Computed values

Formula & System & Method & Remark & Infrared intensity (per cell, summed over both in-plane directions) [km/mol] \\
\hline
a-SiO2 terminated by OH at an areal density of 4.1 nm⁻² & band of the rock of CH3 bonded to Si (the higher in wavenumber of 2 such; 2 modes per cell) at the reacting site after the step O-H* + SiMe3(OEt) → O-SiMe2(OEt)* + CH4, A_cell = 1.5 nm² & DFT-PBEsol & not checked against measurements; one small patch, and a learned potential made the glass; the product may have lower forms; rough, from few k-points & 190 \\